DFT results

At the rev-vdW-DF2 level, the (101) surface of Ag9Cu in P4/m (13.5 Å film) (remark: doubtful: the k-mesh, or the interpolation on it, may be too coarse) shows a density of states within about 0.2 eV of the Fermi level of 0.296 states/eV per atom.